MACE-MPA-0 (machine-learned potential) run on intermetallic Ir4Rh5Ni in P4/mmm, (110) face, t_film = 3.8 Å finished: surface energy = 2.4 J/m2
r²SCAN run on Ba3PbMg2F12 (barium lead magnesium fluoride) in Amm2 finished: hole mass (harmonic mean over directions) = 1.954 m_e, energy of mixing from Ba2MgF6 and Pb2MgF6 in the I4/mmm structure = -15.47 meV/atom
r²SCAN run on intermetallic CaMgCu in P4/nmm finished: lattice constant a = 4.270 Å, lattice constant c = 7.592 Å
HSE06 run on CdTlSbCl6 in P312, neutral interstitial hydrogen atom, 27-atom simulation cell finished: theoretical gap between filled and empty levels = 2.005 eV, net spin moment of the cell = 1 μB, largest spin moment on one atom = 0.595 μB
HSE06 run on Hf2TiC3 (hafnium titanium carbide) in P-3m1, substitutional silicon impurity at the carbon site (site 3 of 4), substitution level 1/24 finished: substitution energy = 3.7 eV
PBEsol run on Zr2Si (zirconium silicide) in I4/mcm, substitutional strontium impurity at the zirconium site, substitution level 1/16 finished: density of states within about 0.4 eV of the Fermi level = 0.749 states/eV per atom
PBEsol run on Al5AsSb4 in Imm2, (100) surface, 6.4 Å film finished: surface energy = 0.7 J/m2
HSE06 run on Ni2AgCu5 in Pmm2, (110) surface, 8.3 Å film finished: theoretical band gap = 0.0 eV
BEEF-vdW run on intermetallic ZrCo2Ni4 in I4/mmm finished: density of states within about 0.2 eV of the Fermi level = 1.076 states/eV per atom, spin polarisation near the Fermi level = -45.89 %, largest spin moment on one atom = 1.488 μB
HSE06 run on FeF2 in C2/m, (110) surface, 6.5 Å film (remark: not the ground state; doubtful: it includes the strain energy of another functional's geometry) finished: surface energy = 0.5 J/m2
PBEsol run on Ir2PdSi2 (iridium palladium silicide) in P4/mbm finished: bulk modulus = 260 GPa
GFN1-xTB (tight binding) run on In3AlGaP5 (indium aluminum gallium phosphide) in C2221 finished: volume = 24 Å³/atom